Computed values

Q: What does PBEsol give for the (001) surface of bcc Fe in Im-3m (18.5 Å film)?
A: The density of states within about 0.2 eV of the Fermi energy is 1.083 states/eV per atom, the spin polarization around the Fermi energy is 8.75 % and the largest local magnetic moment (spin contribution) is 2.884 Bohr magnetons.

Q: What does SevenNet-0 (machine-learned potential) give for a neutral As vacancy (site 4 of 6) in Ga4ScAlAs6 in Cm (36-atom cell, from the pure elements)?
A: The formation energy E_f is 2.19 eV.